{"compound": "V_O+2H complex in a-InZnO (In:Zn = 5:1)", "method": "HSE06 (relaxed in HSE06)", "remark": "a learned potential made the glass; not checked against measurements", "standard deviation over sites of the lowest single-hop barrier (charge 0, H moves among the metals) [eV]": 0.22}
{"compound": "amorphous InGaZnO4 of low density (5.53 g/cm³)", "system": "O atom (bonded to 1 In and 2 Ga; 3.78 Å from the defect) at interstitial H (charge -1; as a hydroxyl; nearest metals In at 2.5 Å, In at 2.7 Å, Zn at 2.7 Å, In at 2.7 Å and In at 2.9 Å)", "method": "LAK on r2SCAN geometries", "remark": "such values missed their lab check; a learned potential made the glass; metals trap two of the electrons, and in HSE06 such forms are almost never as stable as charge +1; includes a lasting rearrangement of the glass", "quadrupole coupling C_Q of ¹⁷O [MHz]": 5.00}
{"compound": "CHOH adsorbed on Si-terminated ZrSi2(021) (axes c < a < b)", "method": "optB88-vdW//rev-vdW-DF2", "remark": "the same calculation in rev-vdW-DF2 missed its lab check", "formation energy (against CH4(g), H2O(g) and H2(g)) [eV]": 1.27}
{"compound": "wurtzite ZnO doped with 66.7% Mg on the cation sites", "system": "(0001) film at -3% biaxial strain, one quasi-random Mg32Zn16O48 cell, uniform polarization reversal through the layered hexagonal structure", "method": "PBEsol", "remark": "not checked against measurements", "switching barrier [meV per formula unit]": 216.3, "energy of the reversed state relative to the start, with the dopants left in place [meV per formula unit]": -0.3}
{"compound": "amorphous InGaZnO_x (In/Ga/Zn molar ratio 1/3/2)", "system": "O atom (bonded to 2 Ga and 1 Zn; 3.71 Å from the defect) at interstitial H (charge -1; as H on metal; nearest metals Zn at 1.8 Å, In at 1.8 Å, Ga at 2.6 Å, Zn at 2.9 Å and Zn at 3.0 Å)", "method": "r2SCAN", "remark": "not checked against measurements; a learned potential made the glass; usually not the lowest form at this charge; without the cell's charged background, about 0.2 eV higher per unit of positive charge; with the core hole its sign may differ", "initial-state O 1s binding-energy shift (relative to its element's mean in the defect-free film) [eV]": 0.35, "initial-state O 1s binding-energy shift (relative to the same atom without the defect) [eV]": 0.01}
{"compound": "aqueous cleavage of the Si-C bond of Si(OH)3-CH2OH (a cluster model of a low-k film, as made or after a plasma) by F⁻", "system": "3 further explicit waters, etchant at 1 mol/L, associative path", "method": "ωB97M-V/SMD//B3LYP-D4", "remark": "this method missed its lab check; the change with temperature is unreliable", "Gibbs energy barrier at 80 °C (largest rise from the reactants or any minimum reached first) [kJ/mol]": 151.7, "log10 of the Eyring rate per bond in s⁻¹ (80 °C, 1 mol/L of etchant)": -9.6}
{"compound": "hydroxylated monoclinic HfO2(-111), with 2.3 terminal OH and 2.3 bridging OH per nm²", "system": "reaction O-Hf(MeCp)2(OMe)* + H2O → O-Hf(MeCp)2(OH)* + MeOH (co-reactant's ligand exchange; following O-H* + Hf(MeCp)2Me(OMe) → O-Hf(MeCp)2(OMe)* + CH4; the grafted Hf is bonded to one O of the surface), 1.31 nm² cell", "method": "ωB97M-V//r2SCAN+rVV10", "remark": "r2SCAN+rVV10 missed its lab check on barriers; a higher saddle may lie on the way; the barrier may be largely the molecule's release from another site", "activation barrier (from the adsorbed state) [eV]": 1.79, "transition-state energy (relative to the separated reactants) [eV]": 0.52, "reverse barrier (from the adsorbed products) [eV]": 1.05}
{"compound": "Mg + Al system (two neutral atoms in free space)", "system": "lowest electronic state found, relative to the separate atoms", "method": "scalar-relativistic PBE0", "remark": "not checked against measurements", "interaction energy (2.4 Å apart) [eV]": -0.053, "interaction energy (2.6 Å apart) [eV]": -0.368}
{"compound": "transition state in the aqueous cleavage of the In-N bond of In(OH)F(H2O)-NHIn(OH)2(H2O) (a cluster model of InN) by acid hydrolysis with H3O⁺", "system": "3 further explicit waters, etchant at 1 mol/L, hydrolysis; at this point: In-N breaks and 2 H transfers", "method": "B3LYP-D4/C-PCM", "In-N distance (bond to the leaving group) [Å]": 3.033, "magnitude of the imaginary frequency [cm-1]": 144}
{"compound": "Si28B24N54C8H10 model of amorphous SiBCN with 8 at.% hydrogen", "system": "one CH4 molecule, at one cell's bottleneck, in a ring of 8 Si, 3 B and 11 N atoms, centred 1.61 Å from the nearest atom of the undisturbed glass, closest contact H to H 1.89 Å, at the transition state", "method": "r2SCAN+rVV10", "remark": "the glass is a bond-switching model; for the intact gas, which may also react with the glass", "harmonic wavenumber of the guest with the glass held still (highest mode) [cm-1]": 3270, "harmonic wavenumber of the guest with the glass held still (2nd highest mode) [cm-1]": 3220, "harmonic wavenumber of the guest with the glass held still (3rd highest mode) [cm-1]": 3170, "harmonic wavenumber of the guest with the glass held still (4th highest mode) [cm-1]": 3030, "harmonic wavenumber of the guest with the glass held still (5th highest mode) [cm-1]": 1590, "harmonic wavenumber of the guest with the glass held still (6th highest mode) [cm-1]": 1550}
{"compound": "scission of the B–O bond in the borosilicate glass model cluster BF2-OSi(OH)3 by aqueous HF2⁻", "system": "3 further explicit waters, etchant at 1 mol/L, associative path", "method": "PBE0-D3(BJ)/SMD//B3LYP-D4", "remark": "this method missed its lab check; rough, as its top isn't a saddle; a lower path may exist", "Gibbs energy barrier at 25 °C (largest rise from the reactants or any minimum reached first) [kJ/mol]": 110.9, "log10 of the Eyring rate per bond in s⁻¹ (25 °C, 1 mol/L of etchant)": -6.6}
{"compound": "aqueous conversion of [Hf(C2H3O2)(OH)(H2O)4]²⁺ (pentagonal bipyramidal, singlet, ligand bound by 2 carboxyl O) to [Hf(C2H3O2)(OH)(H2O)5]²⁺ (dodecahedral, singlet, ligand bound by 2 carboxyl O)", "system": "balanced by liquid water; ligand, in any protonation state: acetate", "method": "PBE0-D3(BJ)/SMD//B3LYP-D4 with no outer waters", "remark": "not checked against measurements", "standard Gibbs energy change at 25 °C [kJ/mol]": 13.7}
{"compound": "monoclinic P21/c phase of Hf0.5Zr0.5O2 with 1.56% uncompensated vacancies on the O sublattice", "system": "clamped to the polar phase's (111) plane at 0% biaxial strain, in its own lowest orientation, one quasi-random Hf16Zr16O63 cell", "method": "PBEsol", "remark": "not checked against measurements; the monoclinic phase is strongly distorted", "mean static permittivity (at fixed strain)": 24.9, "static permittivity normal to the film (at fixed strain, with its long axis at about 55° to the film's normal, its twofold axis at about 55° to the film's normal and the normal within its acute angle)": 21.7, "mean optical permittivity": 5.31, "lowest principal static permittivity (at fixed strain)": 16.8, "middle principal static permittivity (at fixed strain)": 23.5, "highest principal static permittivity (at fixed strain)": 34.3}
{"compound": "AlN(10-10) with NH2 on every surface Al and H on every surface N, one per atom", "system": "reaction N-AlMeCl* + NH3 → N-AlCl(NH2)* + CH4 (co-reactant's ligand exchange; following N-H* + AlMe2Cl → N-AlMeCl* + CH4; the grafted Al is bonded to one N and one NH2 of the surface), 0.93 nm² cell", "method": "transition-state theory on r2SCAN+rVV10", "remark": "this method missed its lab check on barriers", "log10 of the rate of crossing the barrier in s⁻¹ (from the gas at 1 Torr, per free site, 100 °C)": -12.4, "log10 of the rate of crossing the barrier in s⁻¹ (from the gas at 1 Torr, per free site, 200 °C)": -9.2, "log10 of the rate of crossing the barrier in s⁻¹ (from the gas at 1 Torr, per free site, 300 °C)": -7.1, "log10 of the rate of crossing the barrier in s⁻¹ (from the gas at 1 Torr, per free site, 400 °C)": -5.6, "log10 of the rate constant of crossing the barrier in s⁻¹ (from the adsorbed state, 100 °C)": -6.9, "log10 of the rate constant of crossing the barrier in s⁻¹ (from the adsorbed state, 200 °C)": -2.7}
{"compound": "beta-Ga2O3", "space_group": "C2/m", "system": "gallium vacancy, charge -2, spin 1/2, on the Ga site with 4 O at a mean 1.84 Å, about Cs symmetry, nucleus: Ga with 6 O at 1.92 to 2.05 Å, part of the defect, 3.64 Å from the atom with the most spin", "method": "r2SCAN on HSE06 geometries", "remark": "the state is in doubt; the isotropic part lacks core polarization; in a test radical the isotropic part was over 25% off the all-electron value", "isotropic ⁶⁹Ga hyperfine coupling a [MHz]": -3.14, "axial ⁶⁹Ga hyperfine coupling b (A∥ = a + 2b) [MHz]": 0.42}
{"compound": "Ti(N(CH3)2)2Cp(NH) adsorbed on N/Ti-terminated TiN(100)", "method": "rev-vdW-DF2", "remark": "this method missed its lab check; some starts fell apart, so it may be short-lived", "formation energy (against Ti(s), CH4(g), NH3(g) and H2(g)) [eV]": 5.46}
{"compound": "SiCl2 adsorbed on bare Ir(111)", "system": "coverage 0.98 per nm², reacted: split into SiCl (on Ir) and Cl (on Ir), 1 Si-Cl bond opened", "method": "r2SCAN+rVV10", "remark": "this method missed its lab check; other products may be lower", "reactive adsorption energy from the gas (negative if exothermic) [eV]": -4.18}
{"compound": "amorphous SiO2 with 4.1 OH per nm²", "system": "etch step (*O)3Si(OH) + HCl(g) → (*O)2SiCl(OH) + *OH (HCl breaking the Si-O back bond), at a site where one Si atom starts bonded to O at 1.60, O at 1.63, O at 1.64, O at 1.64 Å, 1.45 nm² cell", "method": "HSE06-D3(BJ)//r2SCAN+rVV10", "remark": "r2SCAN+rVV10 missed its lab check on barriers; one patch of a glass that a learned potential made; one site of one small amorphous model; the surface is metastable, as it has a lower form", "activation barrier (from the adsorbed state) [eV]": 1.41, "transition-state energy (relative to the separated reactants) [eV]": 1.03, "reverse barrier [eV]": 1.56}
{"compound": "dimerized Si(100)-(2×1) surface saturated with one H atom per dimer atom", "system": "reaction Si-H* + MoOCl4 → Si-Cl* + MoHOCl3, 1.18 nm² cell", "method": "rev-vdW-DF2//r2SCAN+rVV10", "remark": "r2SCAN+rVV10 missed its lab check on barriers", "transition-state energy (relative to the separated reactants) [eV]": 0.08}
{"compound": "hydroxylated rutile SnO2(110), with 4.7 terminal OH and 4.7 bridging OH per nm²", "system": "reaction O-H* + InEt3 → O-InEt2* + C2H6 (first ligand exchange), 1.29 nm² cell", "method": "RPBE//r2SCAN+rVV10", "remark": "r2SCAN+rVV10 missed its lab check on barriers; a lower path may exist; other bonds change too; sensitive to the slab's thickness", "activation barrier (from the adsorbed state) [eV]": 0.21, "transition-state energy (relative to the separated reactants) [eV]": 0.92, "reverse barrier (from the adsorbed products) [eV]": 1.80, "overall barrier (largest rise from any state to a later one, desorption included) [eV]": 0.92}
{"compound": "perovskite cell of 4 SrTiO3 units with 1 of its strontium atoms replaced by barium", "system": "(001) film at -1% biaxial strain, space group Cmm2, pseudocubic axes a ≤ b, single domain at 0 K and fixed strain", "method": "LDA", "remark": "the same calculation in r2SCAN+rVV10 missed its lab check; for one orientation of the dopants; seems to include a switch that may be irreversible; the cell is polar, so this may be a frozen ferroelectric's response; r2SCAN+rVV10 missed a lab check of how strain shifts anatase's soft mode; omits the quantum motion that keeps real SrTiO3 non-polar", "polarization induced by 1 MV/cm (normal to the film, in the softer sense) [μC/cm²]": 47.14, "energy density stored at 1 MV/cm (normal to the film, in the softer sense) [J/cm³]": 3.54}
{"compound": "cadmoselite (CdSe)", "system": "interstitial nitrogen", "method": "r2SCAN+rVV10 with HSE06 band edges", "remark": "a lower state may be missing; a charge may not be stable", "lowest stable charge [e]": -1}
{"compound": "Si22C22O33H66 model of organosilicate glass (SiCOH) with a methyl-to-silicon ratio of 1", "system": "reaction Si-O + HCl → Si-Cl + H-O of one molecule with one Si-O bond, at one 1.65 Å bond picked for a low product, with the attacked Si bonded to 3 O and 1 C, and the leaving O to 2 Si at an angle of 128° to the bond", "method": "r2SCAN+rVV10", "remark": "the glass is a bond-switching model; rough, as the saddle's unstable mode wasn't resolved", "zero-point correction to the transition-state energy (relative to the free gas and the empty glass) [eV]": 0.11}
{"compound": "free-standing (100) film of 6 cation layers cut from body-centred tetragonal (P42/mnm) ZnO", "system": "indexed on a 5.5 × 5.5 × 3.3 Å cell, bare", "method": "one-shot HSE06 on r2SCAN+rVV10 orbitals and geometries", "remark": "this method missed its lab check; the k-mesh can miss a band edge", "ionisation energy (from the bulk band edge, mean of both faces) [eV]": 7.17}